First-principles data

## bcc Mo with interstitial O at its asymmetric 48.9° Σ51 grain boundary (1 -4 0)/(-10 -2 7), number 115 of 121 candidate sites, most stable first, ranked by a machine-learned force field, solute areal density 0.81 nm⁻²
PBEsol results
remark: not checked against measurements
energy change on moving the solute from its most stable site in bulk Mo to this site (negative if bound): -0.50 eV